Computed values

- La2RuAg (P2/m): r2SCAN states at the Fermi level per eV per atom of its element (La 5d) 0.62, states at the Fermi level per eV per atom of its element (La 4f) 0.077, states at the Fermi level per eV per atom of its element (Ru 4d) 0.41, states at the Fermi level per eV per atom of its element (Ag 4d) 0.033